[PBEsol ΔSCF on r²SCAN geometries] zirconium silicate (ZrSiO4) in No. 141, substitutional Y impurity at the Zr site adjacent to a missing O atom, charge -1, atom: Y with 7 O at 2.23 to 2.39 Å, part of the defect (remark: such values missed their lab check, which had only other elements): core-level Y 3d binding-energy shift (relative to Y on Zr's site at charge -1) = 0.10 eV
[LAK on r²SCAN geometries] 4H-SiC (P63mc) with Tl on 2.78% of the C sites (1.3×10²¹ cm⁻³), periodic array of neutral dopants, site beside 4 Si (hexagonal), at the undoped r2SCAN lattice, site symmetry 3m, no spin-orbit coupling (remark: not checked against measurements; another form is close in energy, and other methods may prefer it): share of the conduction band edge on Tl = 6.7 %, spin splitting of the conduction band edge (minority minus majority) = 0.033 eV
[HISS] gallium vacancy near the interface of Al2SiO5 with the (0001) surface of GaN, 0.8 Å into the GaN from interface 1, the Ga face, (0001), of GaN against Al2SiO5, at a site bonded to 3 N + 1 O, Fermi level at the VBM of GaN, against α-Ga (remark: one site in one model; a hybrid's energy for a metal is a doubtful reference; not checked against measurements): formation energy (charge +1) = 6.16 eV, formation energy (charge -1) = 9.31 eV, formation energy (charge -2) = 11.69 eV, formation energy (charge -3) = 14.80 eV
[r²SCAN] amorphous In-Zn oxide (In:Zn = 1:3), O atom (bonded to 2 In and 1 Zn; 3.09 Å from the defect) at an O vacancy with one H 3.7 Å away (charge -1; as H on metal; the missing O was bonded to 4 Zn; the metals nearest to the vacant site are Zn at 1.3 Å, Zn at 1.7 Å, Zn at 1.7 Å, Zn at 2.8 Å and In at 3.3 Å) (remark: not checked against measurements; a learned potential made the glass; it may ionize in a larger cell; metals trap two of the electrons, and in HSE06 such forms are almost never as stable as charge +1; includes a lasting rearrangement of the glass; without the cell's charged background, about 0.2 eV higher per unit of positive charge; with the core hole its sign may differ): initial-state O 1s binding-energy shift (relative to its element's mean in the defect-free film) = -0.19 eV, initial-state O 1s binding-energy shift (relative to the same atom without the defect) = 0.11 eV
[rev-vdW-DF2] reaction NiCl2* → NiCl* + Cl* on Si-terminated NiSi2(111) precovered with 8.7 Cl per nm², 1.15 nm² surface supercell (remark: this method missed its lab check on clean surfaces' barriers; the saddle has no imaginary mode on a rigid slab; the surface itself rearranges): energy of the transition state less that on the clean surface, both relative to the gas = 2.75 eV
[PBEsol ΔSCF on r²SCAN+rVV10 geometries] hydroxylated monoclinic ZrO2(-111), with 4.5 bridging OH per nm², C atom (bonded to H, 2 C and Ru; one of 7 alike) of intact adsorbed Ru(EtCp)2, coverage 0.75 per nm² (remark: its lab check passed, but had no case like this): core-level C 1s binding energy (from the vacuum level of the adsorbate-free surface, calibrated to one measured line) = 289.42 eV
[binary-encounter-Bethe (BEB) theory on G0W0 levels//ωB97X-D3(BJ)] gaseous SiCl2(NEtMe), name: dichloro(ethylmethylamido)silicon (remark: not checked against measurements): electron-impact ionization rate coefficient (Maxwellian electrons, kT = 2 eV) = 5.8e-16 m³/s, electron-impact ionization rate coefficient (Maxwellian electrons, kT = 3 eV) = 4.4e-15 m³/s, electron-impact ionization rate coefficient (Maxwellian electrons, kT = 5 eV) = 2.9e-14 m³/s, electron-impact ionization rate coefficient (Maxwellian electrons, kT = 10 eV) = 1.5e-13 m³/s
[r²SCAN molecular dynamics] Pt(111) without adsorbates, one impact of a neutral 4 eV Xe atom, target at 0 K, bombarded at 45° to the normal, line of incidence 1.61 and 0.84 Å from two Pt atoms in the top surface plane, depth zero at the highest host atom, negative on the vacuum side (remark: one trajectory, not a mean): depth of the projectile (at 1.3 fs) = -4.35 Å, depth of the projectile (at 27.2 fs) = -3.90 Å, depth of the projectile (at 53.7 fs) = -3.43 Å, depth of the projectile (at 80.1 fs) = -2.97 Å, depth of the projectile (at 107.1 fs) = -2.52 Å, depth of the projectile (at 130.4 fs) = -2.23 Å
[LAK on r²SCAN geometries] amorphous Ga-Zn oxide (Ga:Zn = 5:1), O atom (bonded to 3 Ga; 2.88 Å from the defect) at an O vacancy with one H 4.0 Å away (charge +1; as H on metal; the missing O was bonded to 3 Ga; the metals nearest to the vacant site are Ga at 1.7 Å, Ga at 2.1 Å, Ga at 2.4 Å, Ga at 3.0 Å and Ga at 3.4 Å) (remark: such values missed their lab check; a learned potential made the glass; includes a lasting rearrangement of the glass): quadrupole coupling C_Q of ¹⁷O = 5.21 MHz
[r²SCAN] surface-fluorinated monoclinic HfO2(-111) (F areal density 18.3 nm⁻²), one impact of a neutral 25 eV Ar atom, incident along the normal, on a line that passes 1.88 Å from F 1.8 Å above the top and 1.18 Å from F 1.2 Å above the top, slab at 0 K (remark: not checked against measurements; a longer run might end differently; one trajectory, not a mean; too near zero to tell its sign): lasting energy change (of the relaxed slab and whatever left it, at rest, over the untouched slab and the free projectile) = 0.04 eV
[PBEsol ΔSCF on HSE06 geometries] Al2O3 on InGaZnO4 (both amorphous), O atom (bonded to 2 Ga at 1.89 to 1.97 Å and 1 Zn at 2.03 Å; 2.3 Å from the defect's centre; 2.3 Å into the amorphous InGaZnO4 from the interface) at N on O's site with added H (charge 0; 0.7 Å into the amorphous InGaZnO4 from the interface) in a stack (remark: atoms' shifts narrowly missed their lab check; one small model of the interface; includes a wider rearrangement of the stack): core-level O 1s binding-energy shift (relative to the mean line inside the amorphous InGaZnO4 without the defect) = -0.44 eV, initial-state part of the O 1s shift (relative to the mean line inside the amorphous InGaZnO4 without the defect) = -0.64 eV, final-state (screening) part of the O 1s shift (relative to the mean line inside the amorphous InGaZnO4 without the defect) = 0.20 eV
[optB88-vdW//rev-vdW-DF2] reaction Rh(EtCp)(chd)* → Rh(cyclo[C(CHCH3)CHCHCHCH])(chd)* + H* on Rh(111) precovered with 1.3 (EtCp) per nm², 1.57 nm² cell, chd: 1,3-cyclohexadiene (remark: the same calculation in rev-vdW-DF2 missed its lab check on clean surfaces' barriers; any barrier to entering the layer is left out): energy of the transition state relative to the gas-phase reactant = -0.80 eV